Simulation summary

formula & system & method & remark & electronic free energy relative to AbC AcB stacking with 3×10¹³ electrons per cm² [meV per unit cell] \\
\hline
an antiparallel bilayer of PtS2 midway between AbC AcB and AbC BaC stacking & sites lettered from the bottom, anions in capitals, doped by two symmetric gates, carriers at 300 K, atoms held fixed & rev-vdW-DF2 with spin-orbit coupling & not checked against measurements & 23.83 \\
two-layer ZrSe2 in antiparallel alignment with one layer translated half the way from AbC AcB to AbC BaC stacking & anions in capital letters, lowest plane first, gate-doped equally from both sides, carrier distribution at 300 K, atoms not allowed to move & r2SCAN+rVV10 & not checked against measurements & 12.69 \\
two-layer PtSe2 in antiparallel alignment with one layer translated half the way from AbC AcB to AbC BaC stacking & anions in capital letters, lowest plane first, gate-doped equally from both sides, carrier distribution at 300 K, atoms not allowed to move & rev-vdW-DF2 with spin-orbit coupling & not checked against measurements & 28.52 \\